{"compound": "ZrCl4 adsorbate on a substrate-free MoSe2 monolayer", "system": "molecularly adsorbed at 0.66 per nm²", "method": "r2SCAN+rVV10", "shortest nonbonded distance from adsorbate Zr to surface Se [Å]": 3.87, "largest change in Zr-Cl bond length on adsorption [Å]": 0.006}